When the Bi_{Ge}–B_{Ge} center in Ge (at the measured lattice, charge 0, atom: Ge with 3 Ge at 2.44 to 2.45 Å and 1 Bi at 2.70 Å, 2.7 Å from the defect) is calculated with PBEsol ΔSCF on r2SCAN geometries (remark: such values missed their lab check; one k-point can split like atoms by about 0.3 eV), the Ge 2p core-level binding energy shift from the defect-free crystal is 0.10 eV.